Simulation summary

Q: What does PET-OMat-S (machine-learned potential) give for Al₅Cu₃Pt₂ (space group P4/mmm) (remark: without LO-TO splitting)?
A: The highest zone-center phonon frequency is 363 cm-1.

Task: estimate the PBE+D3(BJ) result for LiKH₂O₂ (space group C2) (remark: without LO-TO splitting).
Answer: highest zone-center phonon frequency 3700 cm-1

Task: estimate the EAM (force field) result for B11 ZrAg (space group P4/nmm) (-1.5% biaxial strain in the (100) plane) (remark: without LO-TO splitting).
Answer: highest zone-center phonon frequency 191 cm-1

Task: estimate the PET-OMat-S (machine-learned potential) result for InAlN2 (space group Pmc21) (+1.6% biaxial strain in the (001) plane) (remark: without LO-TO splitting).
Answer: highest zone-center phonon frequency 679 cm-1